DFT results

At the r2SCAN level, the neutral tellurium vacancy (site 1 of 6) in Cd4HgZnTe6 (space group Cm, #8) (36-atom supercell) shows a calculated maximum gap around the Fermi energy of 1.088 eV and a calculated electronic gap between occupied and empty levels of 1.088 eV. According to PBEsol, substitutional iridium on the silver site in AgBC4N4 (silver tetracyanoborate) (space group P-43m, #215) (1 out of 4) has a calculated maximum gap around the Fermi energy of 2.683 eV and a calculated electronic gap between occupied and empty levels of 2.683 eV. At the HSE06 level, the neutral bromine vacancy (5-fold site) in K4GaBr5 (space group I4, #79) (30-atom supercell) shows a calculated maximum gap around the Fermi energy of 2.836 eV, a calculated electronic gap between occupied and empty levels of 1.184 eV, a total magnetization of the cell of 1 Bohr magnetons and a highest spin magnetic moment among all atomic sites of 0.346 Bohr magnetons. According to PBEsol+D3, a neutral Ga-on-In antisite (site 1 of 3) in In3GaAl4P8 (space group P3m1) (48-atom cell) has a calculated maximum gap around the Fermi energy of 0.881 eV and a calculated electronic gap between occupied and empty levels of 0.881 eV. According to evGW0@r²SCAN, the neutral gallium vacancy in Ga2S2Se (space group I4_1md, #109) (40-atom supercell) has a calculated maximum gap around the Fermi energy of 2.258 eV and a calculated electronic gap between occupied and empty levels of 2.258 eV. According to HSE06+D3(BJ), a neutral Hf-on-Pt antisite (site 2 of 2) in HfTiPt2Se8 (space group C2) (36-atom cell) has a calculated maximum gap around the Fermi energy of 1.102 eV and a calculated electronic gap between occupied and empty levels of 1.102 eV. According to r²SCAN+rVV10, substitutional rhenium on the nickel site in Ba3NiO4 (space group R-3c, #167) (1 out of 4) (remark: doubtful: the run may have ended in a false, metastable or unconverged electronic or spin state) has a calculated maximum gap around the Fermi energy of 1.102 eV and a calculated electronic gap between occupied and empty levels of 0.000 eV. According to TASK, S substituting for Te (site 2 of 3) in Mo4Se5Te3 (space group Pm) (1 in 6) has a calculated maximum gap around the Fermi energy of 1.053 eV and a calculated electronic gap between occupied and empty levels of 1.053 eV. At the DD-RSH-CAM level, a neutral hafnium interstitial in Hf4ZrS9Se (space group P3m1, #156) (60-atom supercell) shows a calculated maximum gap around the Fermi energy of 0.541 eV and a calculated electronic gap between occupied and empty levels of 0.000 eV. According to HSE06, TiSn2PtSe8 (space group P3m1) has a calculated maximum gap around the Fermi energy of 0.369 eV and a calculated electronic gap between occupied and empty levels of 0.369 eV. According to HSE06, substitutional carbon on the nitrogen site (site 1 of 4) in GaAl6N7 (space group Imm2, #44) (14.3% C substitution) (remark: doubtful: the moment doesn't fit the electron count, so bands are partly filled on this k-mesh) has a calculated maximum gap around the Fermi energy of 0.785 eV, a calculated electronic gap between occupied and empty levels of 0.000 eV, a total magnetization of the cell of 0.600 Bohr magnetons and a highest spin magnetic moment among all atomic sites of 0.232 Bohr magnetons. According to HSE06+D3(BJ), substitutional cadmium on the indium site (site 1 of 5) in In5Ga3Te2Se6 (space group P1, #1) (1 out of 10) has a calculated maximum gap around the Fermi energy of 0.933 eV and a calculated electronic gap between occupied and empty levels of 0.000 eV. According to HSE06, substitutional bismuth on the selenium site (next to 2 As) in As2Se5 (arsenic pentaselenide) (space group Fdd2, #43) (1 out of 20) has a calculated maximum gap around the Fermi energy of 0.402 eV and a calculated electronic gap between occupied and empty levels of 0.000 eV. At the HSE12 level, a neutral Cl vacancy (site 1 of 3) in TaCl4 (space group C2/m) (40-atom cell) (remark: doubtful) shows a calculated maximum gap around the Fermi energy of 1.388 eV. According to AM05, davemaoite (calcium metasilicate) (space group Pm-3m, #221) has a calculated maximum gap around the Fermi energy of 3.952 eV and a calculated electronic gap between occupied and empty levels of 3.952 eV. At the revPBE0 level, In7GaAs8 (space group I-4m2, #119) shows a calculated maximum gap around the Fermi energy of 0.977 eV and a calculated electronic gap between occupied and empty levels of 0.977 eV.